RPBE//r2SCAN+rVV10 predicts that the reaction H2(g) + Cl* → H* + HCl(g) (exchange with a surface group; the two bonds swap partners) at a surface Si atom on Cl-terminated Si<sub>0.5</sub>Ge<sub>0.5</sub>(001)-(2×1), pseudomorphically strained to Si (−2.0%) (2.36 nm² cell) (remark: not checked against measurements; one random arrangement of the alloy) has an adsorption energy before reaction (negative if bound) of 0.01 eV, a reaction energy (from the separated reactants to the separated products) of 0.49 eV, a reaction energy (from the separated reactants to the adsorbed products, before desorption) of 0.51 eV and a desorption energy of the gaseous product of -0.02 eV. r2SCAN+rVV10 predicts that the etch step *TiCl + *Cl → TiCl2(g) (the Ti is an adatom, and takes Cl from the terrace) on Ti(0001) with a terrace Cl coverage of 0.8 nm⁻² (1.19 nm² cell) (remark: r2SCAN+rVV10's magnetism here may be an artefact; the open-shell product is less sure) has a zero-point correction to the reaction energy (to the separated products) of -0.05 eV. transition-state theory on CCSD(T)//PBE0-D3(BJ) with Lindemann falloff gives the gas-phase reaction Ni(CH2CHCH2)Cp → Ni + cyclo[CH(CH2CHCH2)CHCHCHCH] (remark: the same calculation in ωB97M-V missed its lab check on main-group rates; the saddle lies below the separated products; a large T1 diagnostic; a ground state's spin is unsure; the products need a change of spin) a log10 of an upper bound on the rate constant in s⁻¹ (300 °C, in 100 Pa of N2) of -19.9. transition-state theory on ωB97M-V//r2SCAN+rVV10 gives methylsilane adsorbed on amorphous Si3N4 with 4.3 NH2 and 4.3 NH per nm² (1.16 nm² cell, gas at 10 Pa) (remark: not checked against measurements; one patch of a glass that a learned potential made; the slab has a lower form) a log10 of the equilibrium fractional coverage by the intact molecule, ignoring reactions (250 °C) of -7.8. one-shot HSE06 on r2SCAN+rVV10 orbitals and geometries gives a free-standing (101) film of 4 cation layers cut from tetragonal (P42/nmc) Hf0.5Zr0.5O2 (indexed on a 3.6 × 3.6 × 5.2 Å cell, Hf and Zr in alternate planes, bare) (remark: not checked against measurements; the k-mesh can miss a band edge) an ionisation energy (face with the higher vacuum level) of 7.90 eV, an ionisation energy (face with the lower vacuum level) of 7.87 eV, an electron affinity (face with the higher vacuum level) of 2.25 eV, an electron affinity (face with the lower vacuum level) of 2.23 eV and a calculated band gap (counting any surface states) of 5.64 eV. optB86b-vdW on r2SCAN geometries gives Ru migration by the vacancy mechanism in Nb4N3 in I4/mmm (on Nb's site, paired with a vacancy of Nb) (remark: the same calculation in r2SCAN missed its lab check) an activation energy of diffusion at a fixed vacancy concentration of 3.01 eV. DFT (r2SCAN) predicts that an O atom (bonded to 2 In and 2 Zn at 1.89 to 2.15 Å) in In-Ga-Zn oxide (amorphous, 4:1:1 metal atomic ratio) (defect-free, quenched sample 3) (remark: such values missed their lab check; a learned potential made the glass) has a quadrupole coupling C_Q of ¹⁷O of 2.86 MHz and a field-gradient asymmetry η of 0.63. DFT (r2SCAN) gives N on O's site in amorphous InGaZnO4 (at an O site originally bonded to Ga at 2.02 Å, In at 2.11 Å, In at 2.16 Å, In at 2.29 Å) (remark: a learned potential made the glass; not checked against measurements, and a related check on crystals missed; one site in one model; includes a lasting rearrangement of the glass) a transition level above valence band (+1/-1) of 0.78 eV. transition-state theory with Eckart tunneling on ωB97M-V//ωB97X-D3(BJ) gives the gas-phase oxygen transfer WO2Cl2 + CO → WOCl2 + CO2 (remark: this method missed its lab check on rates; needs a change of spin, so may be far slower; strong spin-orbit coupling is left out) a log10 of the reaction probability per collision (100 °C, singlet path, high-pressure limit) of -20.7, a log10 of the reaction probability per collision (200 °C, singlet path, high-pressure limit) of -17.2, a log10 of the reaction probability per collision (300 °C, singlet path, high-pressure limit) of -14.9 and a log10 of the reaction probability per collision (400 °C, singlet path, high-pressure limit) of -13.3. ωB97M-V/SMD//B3LYP-D4 gives the third transition state in the aqueous cleavage of the Si-O bond of Si(OH)3-OSiH3 (a cluster model of SiO2) by water (4 further explicit waters, in pure water, associative path; at this point: Si-O breaks) a Si-O Wiberg bond order (bond to the leaving group) of 0.23, an intrinsic atomic orbital charge on the central Si of 1.90 e and an intrinsic atomic orbital charge on the leaving O of -0.87 e. unimolecular rate theory on ωB97M(2)//PBE0-D3(BJ) gives gaseous NbBr4 (10 Pa in 100 Pa of N2) (remark: the same calculation in ωB97M-V missed its lab check on main-group rates) a log10 of an upper bound on the total one-step unimolecular decomposition rate in s⁻¹ (100 °C) of -30.4, a log10 of an upper bound on the total one-step unimolecular decomposition rate in s⁻¹ (200 °C) of -20.7, a log10 of an upper bound on the total one-step unimolecular decomposition rate in s⁻¹ (300 °C) of -14.6 and a log10 of an upper bound on the total one-step unimolecular decomposition rate in s⁻¹ (400 °C) of -10.4. LAK + Landauer transport predicts that the asymmetric 43.1° grain boundary (3 -15 5)/(13 -9 3) (Σ37) in fluorite CoSi2 (remark: the same calculation in r2SCAN missed its lab check on pure metals' clean boundaries) has a specific resistance of 3.06 fΩ m², a mean electron reflection probability (incident from the (3 -15 5) grain) of 70.8 %, a mean electron reflection probability (incident from the (13 -9 3) grain) of 71.1 % and a Landauer conductance per area of 0.2317 ×10¹⁵ S/m². RPBE predicts that a vacancy of Nb in Nb in Im-3m (in the lowest form on its migration path) (remark: the same calculation in PBEsol missed its lab check) has an isotropic principal value of the elastic dipole (positive if it expands the crystal) of -7.9 eV. r2SCAN+rVV10 gives an M-phase (P21/c) ZrO<sub>2</sub> (111) film with 5 layers of metal ions and vacuum on both sides (with 3 NH3 taken up on each face per 49 Å² cell) (remark: not checked against measurements) a surface stress along the cell's 7.33 Å edge (positive if tensile) of 2.54 N/m, a surface stress perpendicular to the cell's 7.33 Å edge (positive if tensile) of 0.22 N/m and a magnitude of the shear surface stress along the cell's 7.33 Å edge of 0.61 N/m. PBE0-D3(BJ)//ωB97X-D3(BJ) predicts that the gas-phase DEA channel GaH(NH<sub>3</sub>) + e⁻ → Ga(NH<sub>3</sub>)⁻ (as loosely bound fragments) + H (remark: not checked against measurements) has a thermochemical threshold energy at 0 K of 2.56 eV. LAK on r2SCAN geometries predicts that a Zn atom (bonded to 4 O at 1.90 to 2.04 Å) in In-Ga-Zn oxide (amorphous, 1:1:2 metal atomic ratio) (defect-free, quenched sample 2) (remark: such values missed their lab check; a learned potential made the glass; the sign means little, as η is near 1) has a quadrupole coupling C_Q of ⁶⁷Zn of -17.9 MHz. LAK gives SrNi<sub>12</sub>B<sub>6</sub> in R-3m, rhombohedral (r2SCAN structure) a mean Fermi velocity of 3.00 ×10⁵ m/s. r2SCAN+rVV10 gives one CO molecule on free-standing graphene with a six-atom hole (one ring) whose 6 rim atoms each carry one H (at the transition state for passing through) a distance of its centre of mass from the sheet's mid-plane of 0.02 Å, a lateral distance of its centre of mass from the defect's centre of 0.07 Å, an acute angle between the line from the molecule's O to its C and the sheet's normal of 28 degrees, a Bader charge of the molecule of -0.03 e, a shortest distance from the molecule's C to the sheet's H of 2.10 Å and a shortest distance from the molecule's O to the sheet's H of 2.02 Å. RPBE on r2SCAN geometries predicts that the superlattice intrinsic stacking fault on (111) in Al3Sc in Pm-3m (with a shift of 1/3[-1-12], under 3% compressive strain along the plane's normal, counting the work against that constant stress) (remark: the same calculation in r2SCAN missed its lab check) has a fault energy of 142 mJ/m². r2SCAN+rVV10 gives CF<sub>2</sub> adsorbate on a hydroxylated TiO<sub>2</sub>(001) anatase surface with a terminal OH coverage of 4.7 per nm² (coverage 0.78 per nm², intact) (remark: the gap nearly closes, so it's sensitive to the cell and method; the real surface's reconstruction is left out; a bond of the surface opens) a deformation energy of the surface of 5.09 eV, a deformation energy of the adsorbate of 0.16 eV, an interaction energy of the deformed adsorbate and surface of -6.80 eV, a nonlocal dispersion term of the adsorption energy of -0.20 eV, a zero-point energy change on adsorption of 0.15 eV and a highest harmonic wavenumber of the adsorbate of 1109 cm-1. DFT-LDA gives silicon-doped tetragonal ZrO<sub>2</sub> (P42/nmc) with 3.12% of cation sites taken by Si and 3.12% of O sites empty without charge compensation (stress-free, one quasi-random Zr31SiO62 cell) (remark: the same calculation in r2SCAN+rVV10 missed its lab check) a mean static permittivity (at fixed strain) of 33.7, a lowest principal static permittivity (at fixed strain) of 25.0, a middle principal static permittivity (at fixed strain) of 37.7 and a highest principal static permittivity (at fixed strain) of 38.4. DFT (r2SCAN) predicts that N trapped at a vacancy in Hf in P63/mmc (N next to 5 Hf) (remark: rough, from a coarse k-mesh) has a relaxation volume of -3.2 Å³. optB88-vdW//rev-vdW-DF2 gives the dissociation of adsorbed MoO(OH) into adsorbed MoO<sub>2</sub> and H on Mo/Si-terminated tetragonal MoSi<sub>2</sub>(110) (remark: this method puts whole depositions too far uphill) a reaction energy (each species adsorbed separately) of -0.13 eV. LC-ωPBE-D3(BJ)/SMD//B3LYP-D4 predicts that the aqueous cleavage of the Si-Si bond of SiH3-SiH3 (a cluster model of silicon) by F⁻ with NH4⁺ (3 further explicit waters, etchant at 1 mol/L, its parts already together, associative path) (remark: this method missed its lab check; the change with temperature is unreliable; rough, as its top isn't a saddle) has a log10 of the Eyring rate per bond in s⁻¹ (80 °C, 1 mol/L of preassociated etchant) of -5.1.